DFT results

TaMoS4 (P-6m2)
functional: DFT-PBE
D(E) averaged from about 0.2 eV below to about 0.2 eV above EF: 0.385 states/eV per atom